Simulation summary

KLa2TaO6 in R3, rhombohedral, substitutional Mo on the Ta site, 1 out of 4
functional: TASK
total spin magnetic moment of the cell: 1 Bohr magnetons
largest single-site spin moment (m_max): 0.829 Bohr magnetons